First-principles data

r²SCAN gives N(O) (site 1 of 2) in trigonal CsK₂YbP₂O₈ (P3̄m1) (substituted fraction x = 1/16) a substitution energy of 5.59 eV. LDA predicts that Sn(Ga) in monoclinic AgZn₂GaSe₄ (Pm) (substituted fraction x = 1/4) (remark: doubtful: it includes the strain energy of another functional's geometry) has a substitution energy of 1.10 eV. r2SCAN+SOC predicts that Sc(Ta) (site 3 of 3) in tetragonal Ta₅W₃ (P4/mmm) (substituted fraction x = 1/20) has a substitution energy of 1.28 eV. revTPSS predicts that As(Ge) in rhombohedral ordered Ge₀.₁₂₅Si₀.₈₇₅ (R3̄m) (+0.8% equibiaxial strain in (0001) ∥ cubic {111}, replacing 1 in every 4) (remark: doubtful: it includes the strain energy of another functional's geometry) has a substitution energy of -0.23 eV. MACE-MPA-0 (machine-learned potential) predicts that Cu(Pd) (site 1 of 5) in tetragonal MgVPd₁₄ (P4/mmm) (substituted fraction x = 1/28) has a substitution energy of -0.09 eV. HSE gives Zn(Ta) (6-fold site) in tetragonal Ta₃B₂ (P4/mbm) (substituted fraction x = 1/18) a substitution energy of 4.05 eV. r2SCAN+rVV10 predicts that Sb(Ge) in monoclinic Sr₄GeTeI₂ (P2/m) (substituted fraction x = 1/4) has a substitution energy of -1.23 eV. mBEEF predicts that Si(Al) in tetragonal Ni₂AlO₄ (I4₁/amd) (substituted fraction x = 1/4) (remark: doubtful: it includes the strain energy of another functional's geometry) has a substitution energy of -0.51 eV. MACE-MPA-0 (machine-learned potential) gives Al substituting for Si (site 7 of 10) in SnGeSi10 (Pmm2) (1 in 20) a substitution energy of 0.47 eV. OFR2 predicts that Nb(Te) in tetragonal Fr₄TeO₅ (I4) (substituted fraction x = 1/4) (remark: doubtful: it includes the strain energy of another functional's geometry) has a substitution energy of -4.75 eV. rVV10 predicts that Al substituting for Sn (site 3 of 3) in TiSn3S4Se4 (Pm) (1 in 6) has a substitution energy of -0.81 eV. WC predicts that W substituting for Mo in Tl2MoO4 (C2) (1 in 4) (remark: doubtful: it includes the strain energy of another functional's geometry) has a substitution energy of -0.56 eV.